α-cristobalite SiO2(101) with 4.9 single silanols per nm², band of the O-H stretch of weakly hydrogen-bonded OH bonded to Si (the lower in wavenumber of 2 such; 2 modes per cell) at the reacting site before the step O-H* + HfCp(NMe2)3 → O-Hf(C5H5)(NMe2)2* + HNMe2, 1.6 nm² cell by rev-vdW-DF2 (remark: not checked against measurements) -> infrared band strength per cell for out-of-plane polarisation 33 km/mol